{"compound": "slab model of the orthorhombic Pca21 Hf0.5Zr0.5O2 (101) surface (free-standing, 8 cation layers)", "system": "polar axis c, Hf and Zr in alternate planes, at -3% biaxial strain, bare", "method": "r2SCAN+rVV10", "remark": "not checked against measurements; it may have no barrier to the lower form; only metastable", "interlayer separation Δz between cation planes 7 and 8 (plane 1 at the positive polar surface) [angstrom]": 1.727}